Computed values

[r²SCAN+rVV10] amorphous HfO2 with 6.7 OH/nm², reaction O-H* + GaMe3 → O-GaMe2* + CH4 (GaMe3 = trimethylgallium) at a full inhibitor layer of (dimethylamino)trimethylsilane (bound by SiMe3(NMe2) + H* → SiC3H9* + C2H7N; 2.5 per nm²), less one molecule per cell,, slab cell with a surface area of 1.19 nm² (remark: not checked against measurements; one patch of a glass that a learned potential made): E_TS relative to the separated reactants = -0.77 eV, activation barrier from the adsorbed state = 0.33 eV, change in transition-state energy due to the inhibitor (inhibited − uninhibited, most favorable site on each) = -0.12 eV, reaction energy before product desorption, relative to the separated reactants = -2.58 eV, reaction energy between isolated reactants and isolated products = -2.32 eV
[transition-state theory on r²SCAN+rVV10] bare TiN(100), reaction [C6H5O]* + MoCl5 → Cl* + [C6H5O]MoCl4 at a full inhibitor layer of phenol (bound by phenol → C6H5O* + ½ H2; 5.6 per nm²), less one molecule per cell,, 1.78 nm² cell, gas at 10 Pa (remark: not checked against measurements; each molecule is taken to wait as the bound ion; from a constrained structure, not a true saddle; its electronic state is in doubt; the adsorbed precursor is ionized, so this holds only at about one per cell; the top may be a constrained point on the way into the layer; with estimated vibrations): log10 of the pre-exponential factor for the reaction from the adsorbed state in s⁻¹ at 400 °C = 12.2, lg(k/s⁻¹) for the reaction starting from the adsorbed state, 400 °C = -0.5
[HSE06-D3(BJ)//r²SCAN+rVV10] amorphous SiO2 with a methylated surface, used as a model of SiOCH, having 2.8 Si-CH3 and 1.4 OH per square nanometer, reaction O-H* + Mn(EtCp)2 → O-Mn(EtCp)* + EtCpH (Mn(EtCp)2 = bis(ethylcyclopentadienyl)manganese), slab cell with a surface area of 1.45 nm² (remark: not checked against measurements; one patch of a glass that a learned potential made; the gas's spin state is unsure; the slab may have a lower form): reaction energy before product desorption, relative to the separated reactants = -1.49 eV, reaction energy between isolated reactants and isolated products = -0.56 eV, net reaction energy with reactants and products at infinite separation and the surface annealed = -0.76 eV
[r²SCAN+rVV10] W (110), bare, reaction [C4H9S]* + Mo(MeCp)(CO)2(NO) → MeCp* + [C4H9S]Mo(CO)2(NO) (Mo(MeCp)(CO)2(NO) = dicarbonyl(methylcyclopentadienyl)(nitrosyl)molybdenum) at a full inhibitor layer of butanethiol (bound by BuSH → C4H9S* + ½ H2; 6.1 per nm²), slab cell with a surface area of 1.48 nm² (remark: not checked against measurements; a structure isn't fully relaxed; an inhibitor lifts off the surface, over an unknown barrier; includes a rearrangement of the surface; other bonds change too; the top may be a constrained point on the way into the layer): E_TS relative to the separated reactants = 4.36 eV
[transition-state theory on rev-vdW-DF2//r²SCAN+rVV10] Ru (0001), bare, reaction Ru(acac)3 → Ru(acac)2* + acac* (Ru(acac)3 = tris(acetylacetonato)ruthenium) at a full inhibitor layer of acetic acid (bound by AcOH → C2H3O2* + ½ H2; 7.6 per nm²), surface cell area 1.57 nm², p = 10 Pa (remark: not checked against measurements; a surface atom is drawn up, over an unknown barrier; from a constrained structure, not a true saddle; the final products' energy is unknown; with estimated vibrations): log₁₀ of the net reaction rate per surface site (s⁻¹) at 150 °C, side reactions ignored = -69.1, log₁₀ of the net reaction rate per surface site (s⁻¹) at 250 °C, side reactions ignored = -57.3, log₁₀ of the net reaction rate per surface site (s⁻¹) at 350 °C, side reactions ignored = -49.3